Computed values

We ran a search for hops corrected in HSE06 (with a learned potential, which alone relaxed some or all structures) on NiAl6TiO12 (space group R-3) (ion: Cu, by: interstitial, directions: 1) and found that its migration barrier for interstitial Cu along the easiest path, by HSE06 is 2.39 eV.
We ran HSE06 on rhombohedral AgCu₃I₄ (space group No. 160) and found that its computed least direct gap is 2.47 eV.